Computed values

Compound	Space group	System	Theory	Remark	Result
rhombohedral InAl₄N₂P₃	R3m	(112̄0) surface, 7.3 Å thick	HSE12s+SOC	-	computed direct gap Eg,dir 1.929 eV
monoclinic Zr₅S₂	C2/c	(001) surface, 6.4 Å thick	DFT (r2SCAN)	-	density of states within about 0.2 eV of the Fermi energy 0.741 states/eV per atom
Ti4CrGa3	I4/mmm	(100) surface, 6.4 Å film	DFT (r2SCAN)	-	E_vac − EF 4.52 eV
cubic CaAu₂In	Fm3̄m	Au-site Hg, 1 of 16 replaced	r2SCAN+SOC	-	substitution energy 0.29 eV
orthorhombic V₂Ru₅Ir	Amm2	neutral Ru-on-vanadium antisite defect (site 2 of 2), supercell of 32 atoms	DFT (LDA)	-	density of states within about 0.4 eV of the Fermi energy 1.072 states/eV per atom
orthorhombic In₃Ga₂As₃Sb₂	F222	Ga-site Fe, 1 of 6 replaced	hybrid DFT (HSE06)	doubtful: it includes the strain energy of another functional's geometry	substitution energy 1.27 eV
orthorhombic Zr₃Pt₃ZnAl₂	Amm2	(010) surface, 12.2 Å thick	HSEsol+SOC	-	computed energy gap 0.00 eV
tetragonal InGaPAs	P4̄m2	neutral P-on-As antisite defect, supercell of 32 atoms	hybrid DFT (HSE06)	-	mean outward displacement of first-shell atoms from the defect site -0.059 Å; maximum host-atom displacement 0.059 Å
Bi4Te4SeS	P2/m	-	r2SCAN+rVV10	-	mixing enthalpy with respect to R3̄m Bi₂Te₂Se and R3̄m Bi₂Te₂S 2.326 meV atom⁻¹
trigonal PdAuNiSn₂	P3m1	(112̄0) surface, 8.7 Å thick	DFT (r2SCAN)	-	density of states within about 0.2 eV of the Fermi energy 0.468 states/eV per atom
orthorhombic Sr₂PdNiAs₄	Amm2	-	DFT (PBEsol)	without LO-TO splitting	highest-frequency Γ mode without LO–TO splitting 231 1/cm
trigonal WCuAl	P3₁12	(0001) surface, 10.6 Å thick	HISS	-	computed energy gap 0.00 eV
monoclinic Y₆Ag₄AlGa	C2/m	-	PET-OMAD-S (machine-learned potential)	-	formation enthalpy -0.41 eV per atom
Sc4Ge2O	I4/mmm	Bi substituting for Ge, 1 in 10	DFT (r2SCAN)	-	substitution energy 0.50 eV
rhombohedral GaAl₃BAs₅	R3m	-	MS-PBEl	-	CBM effective mass 0.13 m0
BaAu2SnS4	I222	-	DFT (r2SCAN)	-	CBM effective mass 0.41 m0